* monoclinic TiZrSe<sub>3</sub>Te in Cm, at 3 gigapascals: PBEsol+DMFT largest lasting moment of a d shell in the paramagnet 0.075 μB, largest instantaneous moment of a d shell 1.500 μB, mass enhancement of the quasiparticles 1.075
* rhombohedral Ge<sub>4</sub>Sb<sub>2</sub>S<sub>7</sub> in R-3m: HSE06 hybrid DFT calculated band gap 0.57 eV
* tetragonal Al<sub>4</sub>Ag<sub>2</sub>PtIr in P4mm, uniaxial strain ε = -1.5% along [100]: r2SCAN meta-GGA volume 15.1 Å³ per atom
* LaMnSbO6 in P312: rVV10+U shear modulus (Hill average) 56.15 GPa, Young's modulus (Hill average) 147.8 GPa, elastic constant C11 240.5 GPa, elastic constant C12 112.4 GPa, elastic constant C13 90.50 GPa, elastic constant C33 167.1 GPa
* monoclinic MoNb<sub>4</sub>TaC<sub>3</sub> in Cm: SevenNet-0 (machine-learned potential) volume 14.1 Å³ per atom
* cubic GaCoMnTi in F-43m, (001)-plane biaxial strain: -0.8%: PBEsol+DMFT calculated band gap 0.00 eV
* chalcopyrite CuAlS2 in I-42d: DFT (PBEsol) bulk modulus 91 GPa [experimental value: bulk modulus = 94 GPa (chalcopyrite)]
* tetragonal SnNi<sub>5</sub>P in P4/mmm: OFR2 volume 12.1 Å³ per atom
* samarium nickel boride (SmNi3B2) in P6/mmm, No. 191: MACE-MPA-0 (machine-learned potential) (remark: doubtful: it relaxed to a cell whose proportions differ from the given one's by over 8%) volume 11.5 Å³ per atom
* SrAg2Si2 in I4/mmm, -1% biaxial strain in the (001) plane: r2SCAN meta-GGA strain normal to the (001) plane 0.824 %
* tetragonal Zn<sub>2</sub>Rh<sub>4</sub>TiGe in P4/mmm: PET-MAD-S 1.6 (machine-learned potential) bulk modulus 181 GPa
* TiPtS4 in P2/m: r2SCAN+D3(BJ) formation energy -0.97 eV per atom
* trigonal SnMg<sub>3</sub>Pb<sub>2</sub>S<sub>6</sub> in P3m1: PET-OMat-S (machine-learned potential) lowest optical phonon at the zone centre (negative if imaginary) 39.65 cm⁻¹
* AgCNS in C2/c, -1% biaxial strain in the (100) plane: HSE06 hybrid DFT calculated smallest direct gap 3.805 eV
* rhombohedral BiIn<sub>5</sub>Au<sub>6</sub> in R32, uniaxial strain ε = +4.5% along [1-100]: HSE06 hybrid DFT volume 23.2 Å³ per atom
* tetragonal AgCaBr<sub>4</sub> in I4/mcm: OFR2 density of states within about 0.4 eV of the Fermi level 0.365 states/eV per atom